Computed values

DFT (r2SCAN) predicts that Mg6Pt2Ga intermetallic [Immm] has a Fermi-level DOS projected onto Pt 5d orbitals (per eV per Pt atom) of 0.18, a Fermi-level DOS projected onto Ga 4s orbitals (per eV per Ga atom) of 0.081 and a Fermi-level DOS projected onto Ga 4p orbitals (per eV per Ga atom) of 0.68.

DFT (r2SCAN) predicts that HfNiIr2 [P4/mmm] has a Fermi-level DOS projected onto Hf 5d orbitals (per eV per Hf atom) of 0.16, a Fermi-level DOS projected onto Ni 3d orbitals (per eV per Ni atom) of 0.67 and a Fermi-level DOS projected onto Ir 5d orbitals (per eV per Ir atom) of 0.75.

DFT (r2SCAN) gives Ba3Pd4Au4 intermetallic [I-43m] a Fermi-level DOS projected onto Ba 5d orbitals (per eV per Ba atom) of 0.12, a Fermi-level DOS projected onto Pd 4d orbitals (per eV per Pd atom) of 0.073 and a Fermi-level DOS projected onto Au 5d orbitals (per eV per Au atom) of 0.028.

DFT (r2SCAN) gives Sc4Ti2N3S3 [C2/c] a Fermi-level DOS projected onto Sc 3d orbitals (per eV per Sc atom) of 0.31, a Fermi-level DOS projected onto Ti 3d orbitals (per eV per Ti atom) of 0.89, a Fermi-level DOS projected onto N 2p orbitals (per eV per N atom) of 0.045 and a Fermi-level DOS projected onto S 3p orbitals (per eV per S atom) of 0.038.

DFT (r2SCAN) gives zirconium molybdenum gallium carbide (Zr4Mo2Ga3C3) [C2/c] a Fermi-level DOS projected onto Zr 4d orbitals (per eV per Zr atom) of 0.44, a Fermi-level DOS projected onto Mo 4d orbitals (per eV per Mo atom) of 0.59, a Fermi-level DOS projected onto Ga 4s orbitals (per eV per Ga atom) of 0.014, a Fermi-level DOS projected onto Ga 4p orbitals (per eV per Ga atom) of 0.16 and a Fermi-level DOS projected onto C 2p orbitals (per eV per C atom) of 0.066.

DFT (r2SCAN) gives Ta2WAu intermetallic [Cmmm] a Fermi-level DOS projected onto Ta 5d orbitals (per eV per Ta atom) of 0.56, a Fermi-level DOS projected onto W 5d orbitals (per eV per W atom) of 0.38 and a Fermi-level DOS projected onto Au 5d orbitals (per eV per Au atom) of 0.14.

r²SCAN+rVV10 gives cobalt gold tantalum selenide (Co2AuTa4Se12) [C2/m] a Fermi-level DOS projected onto Co 3d orbitals (per eV per Co atom) of 0.33, a Fermi-level DOS projected onto Au 5d orbitals (per eV per Au atom) of 0.28, a Fermi-level DOS projected onto Ta 5d orbitals (per eV per Ta atom) of 0.33 and a Fermi-level DOS projected onto Se 4p orbitals (per eV per Se atom) of 0.14.

DFT (r2SCAN) gives sodium palladium oxide (Na3PdO4) [P2/c] a Fermi-level DOS projected onto Pd 4d orbitals (per eV per Pd atom) of 1.01 and a Fermi-level DOS projected onto O 2p orbitals (per eV per O atom) of 0.76.

DFT (r2SCAN) gives Pu3Ga4Al7 [C2/m] a Fermi-level DOS projected onto Pu 6d orbitals (per eV per Pu atom) of 0.31, a Fermi-level DOS projected onto Pu 5f orbitals (per eV per Pu atom) of 1.68, a Fermi-level DOS projected onto Ga 4s orbitals (per eV per Ga atom) of 0.024, a Fermi-level DOS projected onto Ga 4p orbitals (per eV per Ga atom) of 0.10 and a Fermi-level DOS projected onto Al 3p orbitals (per eV per Al atom) of 0.12.

r²SCAN+rVV10 gives titanium tantalum sulfide (TiTa4S10) [R3m] a Fermi-level DOS projected onto Ti 3d orbitals (per eV per Ti atom) of 1.17, a Fermi-level DOS projected onto Ta 5d orbitals (per eV per Ta atom) of 1.24 and a Fermi-level DOS projected onto S 3p orbitals (per eV per S atom) of 0.16.

DFT (r2SCAN) gives Ca2Pd intermetallic [Pnma] a Fermi-level DOS projected onto Ca 3d orbitals (per eV per Ca atom) of 0.35 and a Fermi-level DOS projected onto Pd 4d orbitals (per eV per Pd atom) of 0.075.

DFT (r2SCAN) gives LuRh3B2 [P6/mmm] a Fermi-level DOS projected onto Lu 5d orbitals (per eV per Lu atom) of 0.31, a Fermi-level DOS projected onto Lu 4f orbitals (per eV per Lu atom) of 0.002, a Fermi-level DOS projected onto Rh 4d orbitals (per eV per Rh atom) of 0.38 and a Fermi-level DOS projected onto B 2p orbitals (per eV per B atom) of 0.19.